DFT results

crystal, symmetry, case, theory, density of states N(E) averaged over approximately E_F ± 0.2 eV [states/eV per atom]
TiNbGe4, Amm2, "(010) slab, 3.7 Å film", DFT-PBE, 0.734